Calculated properties

HfRb2As2 (Ibam)
functional: r²SCAN+rVV10
net magnetization: 0.00 Bohr magnetons per atom

ZrSCl (Pmmn)
functional: r2SCAN meta-GGA
smallest eigenvalue of the plasma frequency tensor: 0.84 eV
solar absorptivity of a planar surface: 57 %
LSPR quality factor −ε′/ε″ (λ = 633 nm): 0.00
reflectance at 633 nm: 41 %
visible light transmittance of a film 10 nm thick: 87 %

Co2BaO4 (P21/m)
functional: r²SCAN+U
net magnetization: 0.00 Bohr magnetons per atom

SrZr3N4 (R-3m)
functional: DFT (PBEsol)
PBEsol temperature derivative of pressure at constant volume and 300 K: 4.65 MPa/K

MoNbS3 (P21/m)
functional: r2SCAN meta-GGA
net magnetization: 0.00 Bohr magnetons per atom

NaGe2H2(OH) (P-3m1)
functional: r²SCAN+rVV10
net magnetization: 0.00 Bohr magnetons per atom

Sn5O10P2 (C2)
functional: r2SCAN meta-GGA
atomic volume: 17.7 Å³/atom

ZrScLa (R3m)
functional: r2SCAN meta-GGA
formation energy: 0.12 eV/atom

BiNa2Sb (Fm-3m)
functional: r2SCAN meta-GGA
net magnetization: 0.00 Bohr magnetons per atom

BaBe2(PO4)2 (C2/c)
functional: r2SCAN meta-GGA
ε(0): 7.0

AlO(OH) (Pmn21)
functional: r2SCAN meta-GGA
crystallographic density D_x: 3.53 g/cm³
formation energy ΔE_cp relative to the most competing phases: 19 meV/atom
measured: density 3.533 g/cm³ (δ)

Li2LaO2(OH) (P21/m)
functional: HSE06 hybrid DFT
net magnetization: 0.00 Bohr magnetons per atom